| Formula | System | Method | Remark | Result |
|---|---|---|---|---|
| Ru/Rh(2 ML)/Cu(111) (single adatom, pseudomorphic film) | - | PBEsol | not checked against measurements; a lower site may have been missed; the adatom is metastable, as it's lower once it enters or rearranges the surface; the adatom is partly embedded, or the surface buckles under it; probably depends on the cell's size; functionals disagree on its spin; the added element's arrangement is assumed | E_a for hopping along the fast-diffusion direction 0.320 eV; ΔE_hop, second easiest direction 0.320 eV; adatom–surface atom exchange barrier, E_ex 0.811 eV |
| amorphous In-Zn oxide (In:Zn = 1:2) | O vacancy with one H 2.0 Å away (charge 0; as H on metal; the missing O was bonded to 2 In and 2 Zn; the metals nearest to the vacant site are Zn at 1.9 Å, In at 2.0 Å, In at 2.2 Å, Zn at 3.0 Å and Zn at 3.3 Å) | HSE06 on r2SCAN geometries | not checked against measurements; a learned potential made the glass; it may ionize in a larger cell; this form is never the stable one in HSE06 | rms width of the whole ESR spectrum from In, Ga and H hyperfine coupling 177.3 mT; rms EPR linewidth ΔB_rms (whole pattern, In, Ga and H hyperfine structure, top-contributing nucleus left out) 69.0 mT; PR_spin (fraction of cell, ≈160 atoms) 0.078 |
| the reaction Ni(Me-amd)2* → Ni(CH3NC(CH3)NCH2)(Me-amd)* + H* on Al/Ni-terminated NiAl(110) precovered with 12.2 Al per nm² | 1.64 nm² cell, Me-amd: N,N'-dimethylacetamidinate | optB88-vdW//rev-vdW-DF2 | the same calculation in rev-vdW-DF2 missed its lab check on clean surfaces' barriers; the surface itself rearranges | E_a,app (from the gas-phase reactant) -3.21 eV |
| CF₂ on hexagonal La₂O₃(0001) after fluorination, bearing 15.0 F per square nanometre | 0.83 intact molecules per nm² | r2SCAN+rVV10 | one of several forms of this termination; the surface is metastable, as it has a lower form | adsorbate net charge from Bader analysis 0.03 e; change in vacuum level on adsorption -0.23 eV |